{"compound": "tetragonal Ta2W3", "space_group": "P4/mmm", "method": "HSE12", "calculated energy band gap [eV]": 0.0}